Computed values

Formula  Functional  Remark  Result
I4/m Nb4N5(100) on Pnma SrZnO2(101)  r²SCAN+rVV10  this method failed a lab check: work of separation  work of separation 1.46 J/m²
YF3(101)/YOF(0001)  r²SCAN+rVV10  -  work of separation 0.82 J/m²; shortest distance across 2.26 Å; interface dipole 0.52 eV